Simulation summary

Within r²SCAN, cubic ZrTaRu2 [#225] is found to have a theoretical density of 11.96 g cm⁻³ and an electronic density of states at the Fermi level N(EF) of 0.72 per eV per atom. Within r2SCAN+U, monoclinic Fe4GaMoO8 [#8] is found to have a theoretical density of 5.54 g cm⁻³. Mn3F7 [Cc] was studied in r2SCAN+U, where its theoretical density equals 3.33 g cm⁻³ and its formation energy with respect to competing phases equals 50 meV/atom. rhombohedral V2CoB6 [#166] (non-spin-polarized) was studied in PBE, where its theoretical density equals 5.35 g cm⁻³, its E_coh equals 6.37 eV per atom and its electronic density of states at the Fermi level N(EF) equals 0.58 per eV per atom. cubic KLiSiF6 [#216] was studied in PBE, where its theoretical density equals 2.67 g cm⁻³, its formation energy with respect to competing phases equals 38 meV/atom and its E_coh equals 4.65 eV per atom. tetragonal Ba2LuCuO4 [#123] was studied in r²SCAN, where its theoretical density equals 6.49 g cm⁻³ and its E_coh equals 5.70 eV per atom. cubic LiZrIrPb [#216] was studied in r²SCAN, where its theoretical density equals 11.79 g cm⁻³, its formation energy with respect to competing phases equals 42 meV/atom and its E_coh equals 4.91 eV per atom. tetragonal YPt4Al4 [#129] was studied in r²SCAN, where its theoretical density equals 10.84 g cm⁻³, its E_coh equals 5.71 eV per atom and its electronic density of states at the Fermi level N(EF) equals 0.421 per eV per atom. Within PBE, trigonal Tl2CrO4 [#164] is found to have a theoretical density of 6.36 g cm⁻³, a formation energy with respect to competing phases of 12 meV/atom and an E_coh of 4.42 eV per atom. Experiment gives Tl2CrO4 (Pnma) a density of 6.91 g/cm³. Within r²SCAN, tetragonal Rb2NaReO5 [#107] is found to have a theoretical density of 4.86 g cm⁻³, a formation energy with respect to competing phases of 31 meV/atom and an E_coh of 4.64 eV per atom. Within PBE, monoclinic Ti3B8 [#12] is found to have a theoretical density of 4.21 g cm⁻³, a formation energy with respect to competing phases of 57 meV/atom, an E_coh of 6.80 eV per atom and an electronic density of states at the Fermi level N(EF) of 0.11 per eV per atom. monoclinic Be2(BH4)F3 [#5] was studied in r2SCAN+rVV10, where its theoretical density equals 1.54 g cm⁻³, its formation energy with respect to competing phases equals 30 meV/atom and its E_coh equals 4.24 eV per atom. rutile-type YbBr2 was studied in r²SCAN, where its theoretical density equals 5.49 g cm⁻³, its formation energy with respect to competing phases equals 19 meV/atom and its E_coh equals 3.74 eV per atom. BaYb2NiO5 [Immm] was studied in r2SCAN+U, where its theoretical density equals 8.66 g cm⁻³ and its formation energy with respect to competing phases equals 19 meV/atom. Within PBE, double perovskite Ba2YSbO6 is found to have a theoretical density of 6.28 g cm⁻³, a formation energy with respect to competing phases of -98 meV/atom and an E_coh of 5.60 eV per atom. monoclinic Na2CuMnCl6 [#14] was studied in r2SCAN+rVV10, where its theoretical density equals 3.03 g cm⁻³ and its E_coh equals 3.36 eV per atom. Within r2SCAN+rVV10, hexagonal RbTiI3 [#194] is found to have a theoretical density of 4.52 g cm⁻³, a formation energy with respect to competing phases of -5 meV/atom and an E_coh of 3.26 eV per atom. Within r²SCAN, monoclinic CsKAs2O6 [#5] is found to have a theoretical density of 3.51 g cm⁻³, a formation energy with respect to competing phases of 21 meV/atom and an E_coh of 4.08 eV per atom. rhombohedral ScAl(OH)6 [#148] was studied in r2SCAN+rVV10, where its theoretical density equals 2.70 g cm⁻³, its formation energy with respect to competing phases equals 4 meV/atom and its E_coh equals 4.80 eV per atom. Within r²SCAN, monoclinic LiLuSn2N4 [#10] is found to have a theoretical density of 8.25 g cm⁻³, a formation energy with respect to competing phases of 76 meV/atom and an E_coh of 4.51 eV per atom. Within r2SCAN+rVV10, Tl2GeTeO6 [P-31c] (no spin) is found to have a theoretical density of 7.16 g cm⁻³ and an E_coh of 4.17 eV per atom. Within PBE, orthorhombic Lu3O4Br [#63] is found to have a theoretical density of 8.35 g cm⁻³, a formation energy with respect to competing phases of 2 meV/atom and an E_coh of 6.56 eV per atom. Within r²SCAN, cubic CrMn [#221] is found to have a theoretical density of 6.30 g cm⁻³, a formation energy with respect to competing phases of 23 meV/atom, an E_coh of 3.34 eV per atom and an electronic density of states at the Fermi level N(EF) of 0.66 per eV per atom. Within r²SCAN, trigonal HfIr [#157] is found to have a theoretical density of 17.47 g cm⁻³, a formation energy with respect to competing phases of 111 meV/atom, an E_coh of 7.69 eV per atom and an electronic density of states at the Fermi level N(EF) of 0.73 per eV per atom.